DFT results

| Crystal | Space group | Method | Re ε_r at 633 nm wavelength | ε″(633 nm) |
|---|---|---|---|---|
| Au2AgCu2 | P4/mbm | r2SCAN | -9.9 | 11 |
| Ag5ScLa6 | Cmmm | r2SCAN | -5.2 | 14 |
| Bi4In3Mg4 | Immm | r2SCAN+rVV10 | 0.43 | 30 |
| Zr3HfSc2N6 | C2/m | r2SCAN | -8.6 | 1.6 |
| RuRhAl2 | P4/mmm | r2SCAN | 3.4 | 9.0 |
| Zn9Mg2Ca3 | Immm | r2SCAN | -15 | 21 |
| Ru2TaLa | P4/mmm | r2SCAN | -0.70 | 25 |
| Ga2Pd4MgLa | R-3m | r2SCAN | -8.7 | 9.0 |